Computed values

- tetragonal SrWO4, pressurized to 2.5 GPa: HSE06@PBE theoretical smallest valence-to-conduction band gap at the same k-point 6.345 eV
- cubic Mg2AlTaO6 [Fm-3m]: HSE06@PBE theoretical band gap Eg 3.21 eV
- PbHgTe2 [R-3m], at 2 GPa: PET-OMAD-S (machine-learned potential) mean atomic volume 28.8 Å³ per atom
- cubic Pb2YNbO6 [Fm-3m]: DFT (LDA) mean atomic volume 14.1 Å³ per atom
- cubic NaPbI3 [Pm-3m]: HSE06@PBE theoretical smallest valence-to-conduction band gap at the same k-point 1.494 eV
- rhombohedral MnSnSe3 [R3]: MACE-MPA-0 (machine-learned potential) mean atomic volume 24.9 Å³ per atom
- monoclinic Ag4Cr3NiO8 [P2/m]: DFT-r2SCAN maximum local spin moment 2.860 μB
- monoclinic SnBr4 [P2_1/c], pressurized to 2 GPa: HSE06@PBE theoretical band gap Eg 3.40 eV
- tetragonal CsGeI2Br [P4/mmm]: PBEsol+D3(BJ) (remark: doubtful: the gap is so narrow that the bands may be inverted) electron effective mass 0.05 mₑ
- cubic double perovskite MgSr2TeO6 [Fm-3m]: DFT-PBEsol mean atomic volume 12.4 Å³ per atom
- monoclinic NiPtAg6Cu8 [Pm], ε_biax = +2.4% in the (010) plane, all other strains zero: DFT-PBEsol mean density of states in a window of roughly ±0.4 eV centred on EF 0.415 states/eV per atom, mean biaxial stress (tension positive) 7.039 GPa
- trigonal BiGe2SbSe5 [P3m1]: DFT-HSE06 theoretical band gap Eg 0.56 eV
- monoclinic Ba2Al4AsP3 [P2_1], under uniaxial strain of -1.5% in the [100] direction, other dimensions fixed: DFT-PBE theoretical smallest valence-to-conduction band gap at the same k-point 1.109 eV
- FePtPdNi [Pmmm], -4.5% biaxial strain in the (010) plane: EAM (force field) mean atomic volume 12.4 Å³ per atom
- monoclinic W3ZrSi5 [Cm]: rev-vdW-DF2 enthalpy of formation -0.21 eV atom⁻¹
- NaCl-type CaTe, +1% axial strain in the [001] direction: PET-MAD-S 1.6 (machine-learned potential) energy relative to the unstrained structure 0.841 meV atom⁻¹, tension-positive uniaxial stress 0.803 GPa